Computed values

[transition-state theory on rev-vdW-DF2//r2SCAN+rVV10] bare tungsten(110), reaction [C4H9S]* + Mo(MeCp)(CO)2(NO) → MeCp* + [C4H9S]Mo(CO)2(NO) (Mo(MeCp)(CO)2(NO) = dicarbonyl(methylcyclopentadienyl)(nitrosyl)molybdenum) at a full inhibitor layer of butanethiol (bound by BuSH → C4H9S* + ½ H2; 6.1 per nm²), less one molecule per cell,, 10 Pa gas pressure, 1.48 nm² cell (remark: not checked against measurements; from a constrained structure, not a true saddle; the final products' energy is unknown; the reference layer relaxed to a lower form; with estimated vibrations): log10 of the net rate per site in s⁻¹, ignoring competing reactions (150 °C) = -37.8, log10 of the net rate per site in s⁻¹, ignoring competing reactions (250 °C) = -31.6, log10 of the net rate per site in s⁻¹, ignoring competing reactions (350 °C) = -27.3
[transition-state theory on ωB97M-V//r2SCAN+rVV10] amorphous HfO₂ with 6.7 OH/nm², reaction O-H* + Mo(PhEt)2 → O-Mo(PhEt)(PhEt·H)* (Mo(PhEt)2 = bis(ethylbenzene)molybdenum), 10 Pa gas pressure, 1.19 nm² cell (remark: r2SCAN+rVV10 missed its lab check on sticking probabilities; a lower path may exist; crowded by its periodic images; one patch of a glass that a learned potential made): Arrhenius activation energy of the reaction from the adsorbed state (250 °C) = 1.95 eV, log10 of the rate constant of the reaction from the adsorbed state in s⁻¹ (250 °C) = -6.9, log10 of the reverse rate constant in s⁻¹ (250 °C) = 0.2, log10 of the forward rate per site in s⁻¹, ignoring the reverse reaction (250 °C) = -7.2
[HSE06-D3(BJ)//r2SCAN+rVV10] methylated a-SiO₂ (SiOCH model) with 2.8 Si-CH₃ and 1.4 OH per nm², reaction CoCp(CO)2 → Co(C5H5)(CO)* + CO (CoCp(CO)2 = dicarbonyl(cyclopentadienyl)cobalt) at a full inhibitor layer of acetic acid (bound by AcOH + OH* → C2H3O2* + H2O; 0.7 per nm²), simulation cell cross-section 1.45 nm² (remark: not checked against measurements; one patch of a glass that a learned potential made; the slab may have a lower form): reaction energy (from the separated reactants to the adsorbed products) = 1.05 eV, reaction energy (from the separated reactants to the separated products) = 1.31 eV
[transition-state theory on r2SCAN+rVV10] TiN (100), bare, reaction Ru(cymene)(chd) → Ru(chd)* + cymene* (Ru(cymene)(chd) = (1,3-cyclohexadiene)(p-cymene)ruthenium) at a full inhibitor layer of acetylacetone (enol) (bound by Hacac → C5H7O2* + ½ H2; 3.4 per nm²), 10 Pa gas pressure, 1.78 nm² cell (remark: not checked against measurements; a structure isn't fully relaxed; a surface atom is drawn up, over an unknown barrier; from a constrained structure, not a true saddle; its electronic state is in doubt; the top may be a constrained point on the way into the layer; with estimated vibrations): log10 of the prefactor of the reaction from the adsorbed state in s⁻¹ (250 °C) = 12.6, log10 of the rate constant of the reaction from the adsorbed state in s⁻¹ (250 °C) = -59.2
[transition-state theory on rev-vdW-DF2//r2SCAN+rVV10] a-Si₂N₂O surface with 1.7 NH₂ nm⁻², 3.4 OH nm⁻² and 3.4 NH nm⁻², reaction O-[C3H9Si]* + Ru(EtCp)2 → O-Ru(EtCp)* + [C3H9Si]EtCp (Ru(EtCp)2 = bis(ethylcyclopentadienyl)ruthenium) at a full inhibitor layer of (dimethylamino)trimethylsilane (bound by SiMe3(NMe2) + H* → SiC3H9* + C2H7N; 2.5 per nm²), 10 Pa gas pressure, 1.18 nm² cell (remark: not checked against measurements; from a constrained structure, not a true saddle; its edge-sharing tetrahedra may be unusually reactive; one patch of a glass that a learned potential made; the slab has a lower form; with estimated vibrations): log10 of the rate constant of the reaction from the adsorbed state in s⁻¹ (250 °C) = -39.1
[transition-state theory on rev-vdW-DF2//r2SCAN+rVV10] bare copper(111), RuO4 adsorbed on a full inhibitor layer of octylphosphonic acid (bound by OctPO3H2 → PC8H18O3* + ½ H2; 5.4 per nm²), less one molecule per cell,, simulation cell cross-section 1.48 nm² (remark: not checked against measurements; it binds more strongly between the inhibitors; the reference layer relaxed to a lower form; with estimated vibrations): Arrhenius activation energy of molecular desorption (250 °C) = 0.34 eV, log10 of the rate constant of molecular desorption in s⁻¹ (150 °C) = 11.4, log10 of the rate constant of molecular desorption in s⁻¹ (250 °C) = 12.2, log10 of the rate constant of molecular desorption in s⁻¹ (350 °C) = 12.7
[transition-state theory on rev-vdW-DF2//r2SCAN+rVV10] hydroxylated monoclinic ZrO2(-111), with 4.5 bridging OH per nm², tetrakis(dimethylamido)zirconium adsorbed on a full inhibitor layer of butanethiol (bound by BuSH + OH* → C4H9S* + H2O; 3.0 per nm²), less one molecule per cell,, 1.33 nm² cell (remark: not checked against measurements; it binds more strongly between the inhibitors; with estimated vibrations): log10 of the rate constant of molecular desorption in s⁻¹ (150 °C) = 12.9
[transition-state theory on rev-vdW-DF2//r2SCAN+rVV10] bare ruthenium(0001), reaction Hf(NMe2)4 → Hf(NMe2)3* + NMe2* (Hf(NMe2)4 = tetrakis(dimethylamido)hafnium) at a full inhibitor layer of (dimethylamino)dimethyl(octyl)silane (bound by SiMe2(nOct)(NMe2) → SiC12H28N* + ½ H2; 1.9 per nm²), less one molecule per cell,, 10 Pa gas pressure, 1.57 nm² cell (remark: not checked against measurements; the reference layer relaxed to a lower form; with estimated vibrations): log10 of the rate constant of the reaction from the adsorbed state in s⁻¹ (250 °C) = -7.3
[transition-state theory on optB88-vdW//r2SCAN+rVV10] amorphous Al2O3 with 7.2 OH per nm², reaction O-H* + MoCl5 → O-MoCl4* + HCl at a full inhibitor layer of FC6H4NH2 (bound by FC6H4NH2 + OH* → C6H5NF* + H2O; 3.6 per nm²), 1.11 nm² cell, gas at 10 Pa (remark: not checked against measurements; from a constrained structure, not a true saddle; one patch of a glass that a learned potential made; the adsorbed precursor is ionized, so this holds only at about one per cell; the slab has a lower form; with estimated vibrations): log10 of the rate constant of the reaction from the adsorbed state in s⁻¹ (400 °C) = -1.6
[transition-state theory on rev-vdW-DF2//r2SCAN+rVV10] amorphous Si₃N₄ with 4.3×10¹⁴ cm⁻² NH₂ and 4.3×10¹⁴ cm⁻² NH, reaction N-H* + Cu(hfac)2 → N-Cu(hfac)* + Hhfac (Cu(hfac)2 = bis(hexafluoroacetylacetonato)copper), 10 Pa gas pressure, 2.33 nm² cell (remark: this method missed its lab check on sticking probabilities; a lower, reacted state exists; an unconfirmed saddle; its edge-sharing tetrahedra may be unusually reactive; one patch of a glass that a learned potential made; the saddle may be that of another motion; the slab has a lower form; with estimated vibrations): Arrhenius activation energy of the reaction from the adsorbed state (250 °C) = 1.10 eV, log10 of the rate constant of the reaction from the adsorbed state in s⁻¹ (250 °C) = 2.2, log10 of the reverse rate constant in s⁻¹ (250 °C) = 9.1, log10 of the reaction probability per collision (250 °C) = -4.8
[HSE06-D3(BJ)//r2SCAN+rVV10] amorphous MoO3 with 4.1 OH per nm² (a model of molybdenum's native oxide), carrying the product of Ru(cymene)(chd) → Ru(cymene)* + chd, reaction Ru(cymene)* + H2 → RuH(cymene)* + H* (with that H on an atom that held the fragment), simulation cell cross-section 1.46 nm² (remark: not checked against measurements; a lower path may exist; from a constrained structure, not a true saddle; one patch of a glass that a learned potential made; the precursor's own reaction is doubtful): transition-state energy (relative to the separated reactants) = -0.46 eV
[transition-state theory on optB88-vdW//r2SCAN+rVV10] bare molybdenum(110), reaction C6H17N2Si* → CH2* + C5H15N2Si* at a full inhibitor layer of bis(dimethylamino)dimethylsilane (bound by SiMe2(NMe2)2 → SiC6H17N2* + ½ H2; 2.0 per nm²), simulation cell cross-section 1.54 nm² (remark: r2SCAN+rVV10 missed its lab check on layers' densities and losses; with estimated vibrations): Arrhenius activation energy of the forward reaction (250 °C) = 0.26 eV, log10 of the rate constant of the forward reaction in s⁻¹ (250 °C) = 10.3, log10 of the forward rate per site in s⁻¹, ignoring the reverse reaction (250 °C) = 10.3
[transition-state theory on optB88-vdW//r2SCAN+rVV10] a-TiO₂/O-MoH(C₅H₅)₂* with 4.1 OH nm⁻², formed via O-H* + MoCp2H2 → O-MoH(C₅H₅)₂* + H₂, H2 adsorbed, simulation cell cross-section 1.46 nm² (remark: not checked against measurements; one patch of a glass that a learned potential made): Arrhenius activation energy of molecular desorption (250 °C) = 0.03 eV, log10 of the rate constant of molecular desorption in s⁻¹ (150 °C) = 12.0, log10 of the rate constant of molecular desorption in s⁻¹ (250 °C) = 12.1, log10 of the rate constant of molecular desorption in s⁻¹ (350 °C) = 12.1, log10 of the rate constant of molecular desorption in s⁻¹ (450 °C) = 12.1
[rev-vdW-DF2//r2SCAN+rVV10] GaN(0001) with 75% of the surface Ga atoms bearing OH and 25% bearing H₂O, reaction O-H* + MoCl5 → O-MoCl4* + HCl, simulation cell cross-section 1.05 nm² (remark: not checked against measurements; other bonds change too; the polar slab has an unscreened field; the slab has a lower form): reaction energy (from the separated reactants to the adsorbed products) = -0.90 eV, reaction energy (from the separated reactants to the separated products) = -0.65 eV, desorption energy of the gaseous product = 0.26 eV